{"compound": "YIr2Si2", "space_group": "P4/nmm", "system": "zinc at the silicon position (5-fold site), x_Zn = 25%", "method": "SCAN", "mean density of states in a window of roughly ±0.4 eV centred on EF [states/eV per atom]": 0.494}
{"compound": "PtTa2S4Se2", "system": "Cl substituting for Se in a sheet, 1 in 10", "method": "LDA", "workfunction [eV]": 5.4}